First-principles data

Task: estimate the HSE06 on r2SCAN geometries result for an O atom (bonded to 3 Ga at 1.84 to 1.88 Å) (the lower in coupling of 2 such) in amorphous In-Ga oxide (In:Ga = 1:5) (defect-free, quenched sample 6) (remark: such values missed their lab check; a learned potential made the glass).
Answer: NQCC C_Q for ¹⁷O 5.65 MHz

Q: What does r2SCAN on HSE06 geometries give for Ru on Ti's site in tetragonal SrTiO3 (space group I4/mcm) (charge +1, spin 3/2, about C1 symmetry, nucleus: Sr with 12 O at 2.66 to 2.85 Å, 3.4 Å from the atom with the most spin, mean of 3 alike) (remark: some of the distortion may be the host's own)?
A: The C_Q(⁸⁷Sr) is 4.77 MHz and the spin density integrated over the atom's Voronoi cell is 0.002 electrons.

Task: estimate the ωB97M-V/C-PCM//B3LYP-D4 result for the aqueous cleavage of the Al-O bond of [Al(OH)3-OSi(OH)3]⁻ (a cluster model of a silicate of Al) by HCl (3 further explicit waters, etchant at 1 mol/L, its parts already together, a path on which the metal first binds the new group) (remark: this method missed its lab check; includes the metal's uptake of water; the metal may hold too few waters; forms with a further bridge, which can be much lower, were left out).
Answer: ΔG‡(TS1) vs. separated reactants (Al–Cl formation + H transfer, 25 °C) -6.8 kJ mol⁻¹

Q: What does harmonic transition-state theory on optB88-vdW//rev-vdW-DF2 give for the conversion of Rh(acac)3* to co-adsorbed Rh(CH3C(O)CHC(CH2)O)(acac)2* and H* on Rh(211) covered beforehand with 10.1 H per nm² (1.78 nm² cell, acac: acetylacetonate) (remark: the same calculation in rev-vdW-DF2 missed its lab check on clean surfaces' barriers; any barrier to entering the layer is left out; may be too fast, as any rise to the separated fragments isn't counted)?
A: The log10(reaction probability per collision from the gas) at 300 °C, site blocking by the layer ignored is 0.0.

Task: estimate the hybrid DFT (HSE06) result for the oxygen interstitial (O_i) in the vicinity of the bixbyite In2O3(001)–amorphous Al2O3 interface (in amorphous Al2O3, 0.4 Å away from interface 2, relaxed coordination 2 × Al + 1 × In in charge state +2 and 4 × Al in charge state -2) (remark: one site in one model; its depth differs with its charge).
Answer: total spin magnetization in charge state -2 0.00 μB, shortest bond distance from the O atom, to a neighbouring Al, charge state -2 1.780 Å and IAO partial charge on O (charge state -2) -0.88 e

Q: What does PBEsol on rescaled r2SCAN geometries give for the substitutional Ti-F pair (both on Cu sites) in Cu (space group #225) (periodic simulation cell of 108 sites) (remark: not checked against measurements; only an order of magnitude, with no vibrational entropy)?
A: The common logarithm of the equilibrium pair formation constant at 100 °C (pairs over the product of unbound solutes, each normalised per host atom, at infinite dilution) is 10.4 and the common logarithm of the equilibrium pair formation constant at 400 °C (pairs over the product of unbound solutes, each normalised per host atom, at infinite dilution) is 5.7.

Q: What does DD-PBE0 on HSE06 geometries give for Ir incorporated on the Ga sublattice in GaAs (charge +1, spin 1/2, about C3v symmetry, nucleus: Ir with 4 As at 2.38 to 2.40 Å, part of the defect and with the most spin) (remark: sensitive to the k-mesh)?
A: The spin density integrated over the atom's Voronoi cell is 0.390 electrons.

Task: estimate the PBEsol ΔSCF on r2SCAN+rVV10 geometries result for an Al atom (bonded to 2 C and Cl, and to F of the surface) of intact adsorbed AlMe2Cl on AlN(0001) with 75% F coverage relative to the top-layer Al sites (at a coverage of 1.00/nm²) (remark: its lab check passed, but had no case like this; the slab has an unscreened polarization field; the slab's own field lowers the top's lines by roughly 0.55 eV against the substrate's; its calibration, in a metal, may not carry over; at best metastable, as a reacted form is lower; a bond of the surface opens).
Answer: Al 2p3/2 core-level binding energy (CLBE, from the surface's pre-adsorption vacuum level, aligned to one measured peak) 80.97 eV